First-principles data

According to r2SCAN+rVV10, SiH2Cl2/Ge(110):H, with each top-layer Ge bonded to a single H (coverage 0.74 × 10¹⁴ cm⁻², molecular state) (remark: not checked against measurements) has an adsorption energy (negative if bound) of -0.27 eV.
According to HSE06 on r2SCAN geometries, an O atom (bonded to 3 In at 2.05 to 2.08 Å) in a-InGaO (In:Ga = 1:1) (defect-free quenched configuration #5) (remark: such values missed their lab check; a learned potential made the glass) has a quadrupole coupling C_Q of ¹⁷O of 5.95 MHz.
At the GGA-PBEsol level, tetragonal (P42/nmc) ZrO2:Al with Al at a cation-site fraction of 12.5% and compensating V_O at an O-site fraction of 3.12% (epitaxially strained to the (111) plane of the polar phase at +2% biaxial strain, in its own lowest-energy orientation, single Zr28Al4O62 SQS) (remark: not checked against measurements; the tetragonal cell is distorted, and is tetragonal only on average) shows a mean optical permittivity of 5.19.
At the r2SCAN+rVV10//rev-vdW-DF2 level, the reaction Al(iPr-amd)* → Al* + iPr-amd* on Al/Cu-terminated θ-CuAl2(101) (iPr-amd: N,N'-diisopropylacetamidinate) (remark: this method puts whole depositions too far uphill) shows a reaction energy (each species adsorbed separately) of 0.01 eV.
According to GGA-PBEsol, AlN (wurtzite), Mg content 8.33% and Hf content 8.33% of cation sites ((0001) film, ε_xx = ε_yy = -1%, single SQS cell (Al40Mg4Hf4N48), lowest unconstrained switching pathway found, 48 f.u. switched) (remark: not checked against measurements) has a switching barrier of 86.7 meV per formula unit.
According to binary-encounter-Bethe (BEB) theory on G0W0 levels//ωB97X-D3(BJ), gaseous MgPhCl (name: chloro(phenyl)magnesium) (remark: not checked against measurements) has a total electron-impact ionization cross section at 70 eV of 20.6 Å², a total electron-impact ionization cross section at 100 eV of 19.6 Å², a total electron-impact ionization cross section at 200 eV of 15.1 Å², a total electron-impact ionization cross section at 500 eV of 8.63 Å² and a total electron-impact ionization cross section at 1000 eV of 5.18 Å².
At the RPBE ΔSCF on r2SCAN+rVV10 geometries level, a Ti atom (in Br3Ti; bonded to 3 Br, and to 4 Si and 3 Co of the surface) of reacted TiBr4 (split into Br3Ti (on Co and Si) and Br (on Co and Si)) on adsorbate-free (111) surface of CoSi2 with Si/Co/Si as its top three atomic layers (surface coverage 0.91 nm⁻²) (remark: not checked against measurements; other products may be lower; less sure for a transition metal in a compound) shows a core-level Ti 2p3/2 binding-energy shift (relative to Ti bonded to 4 Br in gaseous TiBr4, after adding the adsorbate-free surface's work function) of -4.03 eV.
At the ωB97X-D3(BJ) level, the transition state of the gas-phase reaction Ru(acac)2(CO)2 + C6H5OH → Ru(OC6H5)(acac)(CO)2 + Hacac (singlet path; second reactant: a molecular model of a phenolic hydroxyl; surface modeled: an oxidised carbon mask, or a resist; Hacac: acetylacetone (enol), acac: acetylacetonate) shows a Ru-O distance (breaking bond) of 2.06 Å, a Ru-O Mayer bond order (breaking bond) of 0.45, a H-O distance (breaking bond) of 1.30 Å, a H-O Mayer bond order (breaking bond) of 0.36, a Ru-O distance (forming bond) of 2.11 Å and a Ru-O Mayer bond order (forming bond) of 0.40.